First-principles data

[DFT-r2SCAN] a Si dangling bond (backed by two Ge and one O) with added OH near the interface of HfO2/SiO2 on Si0.75Ge0.25(001) strained to Si, 0.4 Å into the Si0.75Ge0.25 from interface 4, the lower (001) face of Si0.75Ge0.25 against SiO2 (remark: one site in one model; the site was built around H, so may be tight; a lower structure may be missing; not checked against measurements): passivation reaction energy (negative if exothermic) exchanging atoms with O2 molecules and H2 molecules (Fermi level at mid-gap of Si0.75Ge0.25) = -4.84 eV, passivation reaction energy (negative if exothermic) from H2O, releasing 1/2 H2 (Fermi level at mid-gap of Si0.75Ge0.25) = -2.35 eV
[HISS] a C dangling bond (backed by three C, a C on a Si site of the top layer) with added OH near the interface of SiO2 on the polar faces of 4H-SiC (model 4), 1.1 Å into the 4H-SiC from interface 1, the Si face, (0001), of 4H-SiC against SiO2 (remark: one site in one model; the site was built around H, so may be tight; a lower structure may be missing; not checked against measurements): passivation reaction energy (negative if exothermic) exchanging atoms with O2 molecules and H2 molecules (Fermi level at mid-gap of 4H-SiC) = -3.48 eV, passivation reaction energy (negative if exothermic) from H2O, releasing 1/2 H2 (Fermi level at mid-gap of 4H-SiC) = -0.72 eV